Calculated properties

rhombohedral Br6CrKNa2 (R3) by r2SCAN+U+rVV10 => E_above_hull 54 meV per atom, calculated density 3.48 g/cm³
orthorhombic IO2U (Cmcm) by r2SCAN+rVV10 => E_above_hull 0.0 meV per atom, cohesive energy 6.10 eV per atom, calculated density 7.18 g/cm³, formation enthalpy with spin-orbit coupling -2.845 eV per atom